First-principles data

Task: estimate the DFT-PBEsol result for strontium tin hafnium oxide (Sr2SnHfO6) (P4/mmm).
Answer: density 6.950 g/cm³, mean distance to the nearest neighbour 2.202 Å, lattice constant a 4.090 Å, lattice constant c 8.121 Å and mean distance from the Hf site to its 6 nearest neighbours 2.043 Å

Task: estimate the DFT-PBE result for hafnium nickel silicide (HfNi2Si2) (I4/mmm).
Answer: formation energy -0.76 eV per atom

Task: estimate the MACE-MPA-0+D3(BJ) (machine-learned potential) result for ordered LiTa0.5Nb0.5O3 (R-3).
Answer: shear modulus (Hill average) 96.51 GPa, Young's modulus (Hill average) 237.5 GPa, elastic constant C11 275.2 GPa, elastic constant C12 61.59 GPa, elastic constant C13 98.94 GPa and elastic constant C33 253.2 GPa

Task: estimate the DFT-PBE result for SiGeO4 (P21/c).
Answer: volume 8.9 Å³ per atom